With rev-vdW-DF2, we obtain for TiMo2ReTe8 (space group P-6m2) (at 1 GPa) a unit cell dimension a of 3.597 Å, a c of 27.21 Å, a density of 7.879 g/cc, a mean nearest-neighbour (NN) spacing of 2.736 Å, a minimum first-shell coordination distance d_min of Mo of 2.740 Å and a maximum distance from Mo to its first-shell neighbors of 2.750 Å.
With PBE, we obtain for Ba2YTaO6 (space group Fm-3m) a static dielectric constant ε0 of 61.0. Measurements on it find a static permittivity of 37.3 (ceramic, microwave frequency).
With PBEsol, we obtain for Cs2CdSeSO6 (space group R3m) (at 4.5 GPa) (remark: doubtful) a directionally averaged hole effective mass (harmonic mean) of 2.041 mₑ.
With r²SCAN, we obtain for Pb3Hg2Te5 (space group C2/m) (+2.4% biaxial strain in the (100) plane, other dimensions held) a N(E) within ~0.2 eV of EF of 0.225 states/eV per atom.
Calculations on SnF2 (space group P41212) (+0.8% uniaxial strain along [100]) with HSE06 yield a theoretical minimum direct band gap of 4.959 eV.
With PBE, we obtain for Ga5AlAs6 (space group Cm) a directionally averaged hole effective mass (harmonic mean) of 0.076 mₑ.
With PBEsol, we obtain for La2YAl3O9 (space group P4/mmm) (+1.5% biaxial strain in the (001) plane) a CBM effective mass of 0.51 mₑ.
With PBEsol, we obtain for Cs2HgTe (space group Fm-3m) (remark: without LO-TO splitting) a highest-frequency Γ mode without LO–TO splitting of 74 cm^-1.
Calculations on a nanosheet of MnTe with PBE yield a theoretical VBM–CBM gap of 0.00 eV.
Calculations on InGa2Al3N6 (space group P3m1) (-0.8% biaxial strain in the (10-10) plane) with PBE (remark: doubtful) yield a static dielectric constant ε0 of 10.1.
Calculations on MnTeO3 (space group Pnma) with r²SCAN yield a largest single-site spin moment (m_max) of 4.540 μB.
Calculations on TiNbVN3 (space group Imm2) (+3% biaxial strain in the (100) plane) with MACE-MPA-0 (machine-learned potential) yield a strain energy Es of 20.93 meV/atom and a mean in-plane normal stress in the tension-positive convention of 11.10 GPa.
Calculations on Hf2Zr2N3 (space group R3m) (-1.5% biaxial strain in the (10-10) plane) with PBE yield a cell volume per atom of 13.4 Å3/atom.
Calculations on AgCuGa2Se4 (space group I-4) (+1% biaxial strain in the (001) plane) with SevenNet-l3i5 (machine-learned potential) yield a strain energy Es of 0.809 meV/atom and a mean in-plane normal stress in the tension-positive convention of 0.534 GPa.
With PBEsol, we obtain for WMnCo2P2 (space group Pmn21) (+2% biaxial strain in the (100) plane) a maximum distance from Co to its first-shell neighbors of 2.297 Å and an out-of-plane strain normal to (100) of -2.286 %.
Calculations on Nb2S5 (space group I4/mmm) with LDA yield a ΔHf of -0.56 eV per atom.